- C40 TaGe2, 15 GPa: PET-OMAD-S (machine-learned potential) (remark: without LO-TO splitting) highest Γ-point phonon frequency 279 cm⁻¹
- KMg4Sb3 in P4/mmm: LDA (remark: without LO-TO splitting) highest Γ-point phonon frequency 278 cm⁻¹
- ordered YP0.75Sb0.25 in Cmmm, cell parameters taken from Y4As3Sb: PBEsol (remark: without LO-TO splitting) highest Γ-point phonon frequency 274 cm⁻¹
- PbBiO2F in P21/m, under uniaxial strain of -1.5% in the [001] direction: r2SCAN (remark: without LO-TO splitting) highest Γ-point phonon frequency 483 cm⁻¹
- RbCdInBr6 in P312, on the lattice of RbCdInCl6: r²SCAN+D3(BJ)-ATM (remark: without LO-TO splitting) highest Γ-point phonon frequency 216 cm⁻¹
- ScSbSe3 in P21/m: LDA (remark: without LO-TO splitting) highest Γ-point phonon frequency 267 cm⁻¹
- InAl4PAs4 in R3m: PBEsol (remark: without LO-TO splitting) highest Γ-point phonon frequency 427 cm⁻¹
- FrRbAg2Te2 in P-3m1, 4.5 GPa: PET-MAD-S 1.6+D3(BJ) (machine-learned potential) (remark: without LO-TO splitting) highest Γ-point phonon frequency 161 cm⁻¹
- Zr2N in P42/mnm: rev-vdW-DF2 (remark: without LO-TO splitting) highest Γ-point phonon frequency 550 cm⁻¹
- Fe2Rh in Fd-3m: HSE06 (remark: doubtful; without LO-TO splitting) highest Γ-point phonon frequency 452 cm⁻¹
- AgGaSe2O8 in C2/m: r2SCAN (remark: without LO-TO splitting) highest Γ-point phonon frequency 960 cm⁻¹
- BaSrCa2O2S2 in P3m1: MACE-MPA-0 (machine-learned potential) (remark: without LO-TO splitting) highest Γ-point phonon frequency 525 cm⁻¹